Computed values

Q: What does transition-state theory on ωB97M-V//r²SCAN+rVV10 give for tetraisopropoxohafnium adsorbed on a full inhibitor layer of bis(dimethylamino)dimethylsilane (bound by SiMe2(NMe2)2 + H* → SiC4H12N* + C2H7N; 1.7 per nm²) on OH-terminated amorphous HfO2 (6.7 OH nm⁻²) (1.19 nm² surface unit cell, gas-phase pressure of 10 Pa) (remark: not checked against measurements; crowded by its periodic images; one patch of a glass that a learned potential made; with estimated vibrations)?
A: The log10 of the equilibrium fractional coverage by the intact molecule, ignoring reactions (250 °C) is -5.9.